DFT (r2SCAN) gives a Ga atom (bonded to 5 O; 2.94 Å from the defect) at an O vacancy holding one H (charge -1; as H on metal; the missing O was bonded to 1 In and 2 Ga; nearest metals Ga at 1.9 Å, Ga at 2.0 Å, In at 2.2 Å, In at 3.1 Å and Ga at 3.2 Å) in non-crystalline In-Ga oxide of metal composition In:Ga = 1:1 (remark: such values missed their lab check; a learned potential made the glass; it may ionize in a larger cell; metals trap two of the electrons, and in HSE06 such forms are almost never as stable as charge +1) a nuclear quadrupole coupling constant C_Q of ⁷¹Ga of -11.3 MHz and a quadrupolar asymmetry parameter ηQ of 0.77.
DFT (r2SCAN) gives a Ga atom (with a share of the trapped electrons; neighbours O at 1.93, 1.95 and 1.99 Å; nearest metal Zn at 2.51 Å; 1.77 Å from the defect) at an O vacancy holding one H (charge -1; as H on metal; the missing O was bonded to 1 In, 2 Ga and 1 Zn; nearest metals Zn at 1.5 Å, Ga at 1.8 Å, Ga at 2.1 Å, Zn at 2.6 Å and In at 3.6 Å) in amorphous In-Ga-Zn oxide (In:Ga:Zn = 2:3:1) (remark: such values missed their lab check; a learned potential made the glass; metals trap two of the electrons, and in HSE06 such forms are almost never as stable as charge +1) a nuclear quadrupole coupling constant C_Q of ⁷¹Ga of -26.6 MHz and a quadrupolar asymmetry parameter ηQ of 0.11.
r2SCAN with semicore states gives a Ga atom (bonded to 5 O at 1.83 to 2.22 Å) in amorphous Ga2O3 (defect-free, quenched sample 2) (remark: such values missed their lab check; a learned potential made the glass) a nuclear quadrupole coupling constant C_Q of ⁷¹Ga of 16.0 MHz.
LAK on r2SCAN geometries gives a Ga atom (bonded to 4 O at 1.83 to 1.92 Å) in amorphous phase of InGaZnO4 (3 K/ps quench) (pristine, quenched model 8) (remark: such values missed their lab check; a learned potential made the glass) a nuclear quadrupole coupling constant C_Q of ⁷¹Ga of 13.2 MHz.